First-principles data

amorphous indium-gallium oxide (1:2 In:Ga), Ga atom (bonded to 4 O; 3.28 Å from the defect) at interstitial H (charge -1; as a hydroxyl; nearest metals Ga at 2.4 Å, Ga at 2.5 Å, Ga at 2.8 Å, In at 2.9 Å and In at 3.2 Å) | HSE06 on r2SCAN geometries (remark: such values missed their lab check; a learned potential made the glass; metals trap two of the electrons, and in HSE06 such forms are almost never as stable as charge +1; includes a lasting rearrangement of the glass) | ⁷¹Ga QCC (C_Q): 35.5 MHz
Ni2Al3 in P-3m1, #164, Nb solute, element-rich limits at μi = μi(pure element) or where a vacancy formation energy reaches zero, other compounds neglected | optB86b-vdW on r2SCAN geometries (remark: the same calculation in r2SCAN missed its lab check; this route is in doubt) | Ni-rich equilibrium activation enthalpy of diffusion via V_Al, with its most stable site as the zero of energy: 2.34 eV | equilibrium activation energy for diffusion by the Al vacancy mechanism, relative to its most stable site (Al-rich limit): 3.37 eV
nonpolar o-phase (Pbcn) HfO2 (010) film with 6 layers of metal ions and vacuum on both sides, indexed in a 4.9 × 5.7 × 5.2 Å basis, double-sided H2O adsorption, 1 per side per 25 Å² cell | r2SCAN on r2SCAN+rVV10 geometries (remark: not checked against measurements; it may have no barrier to the lower form; only metastable) | E_form from bulk monoclinic P21/c and free molecular H2O at 0 K: 263.8 meV per cation
clean Ge(111)-2×2 with adatoms, reaction P(SiH3)3(g) → P(SiH3)2* + SiH3* (dissociative adsorption; P(SiH3)2 goes to the Ge adatom and SiH3 to the Ge rest atom) at an adatom and the nearest rest atom (bare Ge and bare Ge), 1.66 nm² cell | RPBE//r2SCAN+rVV10 (remark: r2SCAN+rVV10 missed its lab check on barriers) | activation barrier relative to the adsorbed state: -0.12 eV | ETS relative to separated reactants: 0.45 eV | ΔE‡_rev: 0.90 eV | energetic span δE, max(Ej − Ei) with state j after state i: 0.58 eV
HfCp(NMe2)3 adsorbed on α-cristobalite SiO2(101) with 4.9 F per nm², coverage 0.61 × 10¹⁴ cm⁻², molecular state | r2SCAN+rVV10 | net QTAIM charge of the adsorbate: 0.05 e | shift in the local vacuum level above the surface upon adsorption: -0.13 eV
the reaction Mo(PF3)6* → Mo(PF3)5* + PF3* on Mo(110) precovered with 4.6 N per nm², 1.75 nm² cell | rev-vdW-DF2 (remark: this method missed its lab check on clean surfaces' barriers; the layer rearranges into a higher form than its reference, and a lower one may exist; the search may have missed a lower arrangement of the layer; only an estimate, as no saddle converged) | forward activation barrier from the adsorbed reactant: 2.11 eV | ETS − E(gas-phase reactant): 1.56 eV
HfZrO4 in Pc, La on Hf's site next to a vacancy of O, polar orthorhombic phase, Hf and Zr in alternate (001) planes, charge 0, spin 1/2, on the O site with 2 Hf and 1 Zr at a mean 2.11 Å, about C1 symmetry | PBEsol on HSE06 geometries | total net spin on hafnium atoms: 0.16 electrons | total net spin on lanthanum atoms: 0.19 electrons | total net spin on oxygen atoms: 0.32 electrons | total net spin on zirconium atoms: 0.34 electrons
clean Al(111), surface Al atom (bonded to 9 Al, and to C of the adsorbate; 0.1 Å above the adsorbate-free surface's top heavy atom) beside reacted hexafluorobutadiene (split into 2 × F (on Al) and C4F4 (on Al)), surface concentration Γ = 0.91 nm⁻² | r2SCAN+rVV10 (remark: other products may be lower) | shortest Al–Al bond length: 2.75 Å | longest Al-Al bond distance: 2.99 Å | Al(surface)-C(adsorbate) bond distance: 1.99 Å